First-principles data

HSE06 hybrid DFT run on Al₂Ge₃Se₂ in R-3m finished: calculated Eg = 0.96 eV
HSE06 hybrid DFT run on HfY₂S₅ in C2/m finished: calculated Eg = 2.38 eV
HSE06+D3 run on Al2GeTe in I-42d finished: calculated Eg = 1.56 eV
HSE06 hybrid DFT run on Zn₂₅Sr₁₂Tl₂O₃₉ in P1, spin polarization neglected finished: calculated Eg = 2.39 eV
HSE06 hybrid DFT run on Al₆Zn₂Cu₃Li₃S₁₄ in C222 finished: calculated Eg = 3.23 eV
DD-r²SCANH run on wurtzite silicon carbide finished: calculated Eg = 3.53 eV [observed: band gap 3.2 eV (2H)]
DD-RSH-CAM with spin-orbit coupling run on NiAs-type magnesium selenide finished: calculated Eg = 3.64 eV [observed: MgSe (zinc blende, F-43m): band gap 4.05 eV (300 K)]
HSEsol run on Al₁₆InAg₁₅Te₈S₂₄ in P1 finished: calculated Eg = 1.77 eV
r²SCAN+rVV10 run on VTa₂Te₂ in I4/mmm finished: calculated Eg = 0.00 eV
r²SCANh run on KNaCu2TeS in Pmmn finished: calculated Eg = 2.30 eV
DD-r²SCANH run on B3 magnesium sulfide finished: calculated Eg = 5.70 eV
HSE06 hybrid DFT run on Ca7Pb2Ge7F48 in R3 finished: calculated Eg = 5.00 eV
HSE06 hybrid DFT run on Nb₂O₅ (niobium pentoxide) in P4/n finished: calculated Eg = 3.97 eV [observed: Nb2O5 (phase not stated): band gap 3.4 eV (n-type)]
HSE06 hybrid DFT run on Sc₃Cs₃Te₂Se₄ in P-3m1 finished: calculated Eg = 0.92 eV
HSE06 hybrid DFT run on CaAs₂O₆ in P-31m finished: calculated Eg = 5.71 eV
HSE06 hybrid DFT run on V₂U₃Li₂O₁₅ in I4₁/amd finished: calculated Eg = 4.27 eV